DFT results

r2SCAN meta-GGA gives Ca2Pt4GeSi3 (P-4m2) an occupation n_5d per Pt atom of 9.0, a barycentre of the filled part of the Pt 5d band referenced to the Fermi energy of -4.31 eV, an occupation n_4s per Ge atom of 1.5, a barycentre of the filled part of the Ge 4s band referenced to the Fermi energy of -9.39 eV, an occupation n_4p per Ge atom of 3.0 and a barycentre of the filled part of the Ge 4p band referenced to the Fermi energy of -4.06 eV.
r2SCAN meta-GGA gives intermetallic BaY<sub>2</sub>Zn<sub>3</sub> (P4/mmm) a density of states at the Fermi energy of 0.75 per eV per atom.
r2SCAN+rVV10 predicts that strontium aluminum phosphide (Sr<sub>3</sub>AlP<sub>3</sub>) (Pnma) has an occupation n_3p per Al atom of 1.9, an occupation n_3p per P atom of 4.6 and an occupied P 3p band center relative to the valence band maximum of -1.52 eV.
When Li3Sb (P63/mmc) is measured, the density is 2.98 g/cm³ (α, from unit cell). r2SCAN meta-GGA predicts that hexagonal Li3Sb (P63/mmc) has an E above hull of 0.0 meV per atom, a cohesive energy of 2.56 eV per atom, a density ρ of 3.00 g/cm³ and a ΔH<sub>f</sub> (incl. SOC) of -0.742 eV per atom.
r2SCAN meta-GGA gives ScAgGe (Pnma) a worst-axis ρ<sub>0λ</sub> of 270 ×10⁻¹⁶ Ω m².
r2SCAN meta-GGA gives calcium gadolinium gallium oxide (CaGdGa<sub>3</sub>O<sub>7</sub>) (Cmm2) a minimum Ga–O interatomic distance of 1.79 Å, a minimum Gd–O interatomic distance of 2.35 Å and a minimum Ca–O interatomic distance of 2.41 Å.
r2SCAN meta-GGA predicts that intermetallic LaAg<sub>3</sub>Zn<sub>2</sub> (Cmcm) has a bare intraband plasma frequency ħω_p of 3.62 eV, a lowest principal unscreened plasma frequency of 3.28 eV, an energy of the lowest-lying plasmon of 9.79 eV, a Q<sub>LSP</sub> (−ε′/ε″) at 633 nm of 0.50, a solar absorptance of an opaque sample of 34 % and a visible light transmittance of a 10 nm film of 27 %.
r2SCAN meta-GGA predicts that intermetallic ScTiAg (Cmcm) has a worst-axis ρ<sub>0λ</sub> of 31.0 ×10⁻¹⁶ Ω m².
r2SCAN meta-GGA gives intermetallic Ti<sub>2</sub>Nb<sub>3</sub>Ru (P6<sub>3</sub>/mmc) an Im ε<sub>inter</sub> at ħω = 3 eV of 22 and an Im ε<sub>inter</sub> at ħω = 5 eV of 10.
r2SCAN+rVV10 predicts that C<sub>8</sub>H<sub>12</sub>CdN<sub>8</sub>O<sub>4</sub> (P2<sub>1</sub>/c) has a cell volume per atom of 9.5 Å³/atom.
r2SCAN+rVV10 gives cesium lanthanum dysprosium selenide (Cs<sub>3</sub>LaDy<sub>2</sub>Se<sub>6</sub>) (C2/m) an electron effective mass m<sub>n</sub>* (density of states) of 1.2 mₑ, a conduction band effective density of states N<sub>c</sub> at 300 K of 3.3e+19 cm^-3, an energy separation to the next conduction band of 0.45 eV, a hole effective mass of 0.92 mₑ, a hole density-of-states effective mass of 1.7 mₑ and a 300 K effective density of valence-band states N<sub>V</sub> of 5.4e+19 cm^-3.
r2SCAN meta-GGA predicts that intermetallic Cu<sub>2</sub>RhIn (P4/mmm) (remark: metallic, and in good metals electrons carry most of the heat) has a Wiedemann–Franz estimate of κ<sub>e</sub> at T = 300 K of 78 W/m·K, a B/G ratio of 2.35, a longitudinal acoustic velocity of 4.97 km/s, a transverse sound velocity of 2.59 km/s, an average sound velocity of 2.90 km/s, a T<sub>D</sub> of 357 K and a lower limit of lattice thermal conductivity of 0.96 W/m·K.